Computed values

crystal	symmetry	case	theory	remark	result
Zr2Co3Ga4	Fmmm	-	r²SCAN + spin-orbit coupling	-	magnetic anisotropy constant K 0.30 MJ/m³; magneto-crystalline anisotropy energy E$_{MCA}$ 0.082 meV per magnetic atom
InGeSe	R$\bar{3}$m	H in an interstitial position (H$_\text{i}$)	DD-RSH-CAM	-	trap level E$_t$ − E$_v$ (+1/-1) 0.63 eV; trap depth E$_c$ − E$_t$ (+1/-1) 0.31 eV
Ba$_2$V$_2$O$_7$	P$\bar{1}$	electrons in the conduction band	HSE06 + spin-orbit coupling	The electrons are so heavy that they may hop rather than move in bands, which the calculation assumes	(PF/τ)_max (300 K) 4.4 ×10¹⁰ W/(m K² s); (PF/τ)_max (600 K) 4.5 ×10¹⁰ W/(m K² s); (PF/τ)_max (900 K) 4.0 ×10¹⁰ W/(m K² s)
amorphous Sb53As10Te30S7	-	-	r²SCAN with HSE06's shift	a learned potential made the glass; this method failed a lab check: Tauc gap, between like materials	calculated Tauc-plot optical bandgap 0.472 eV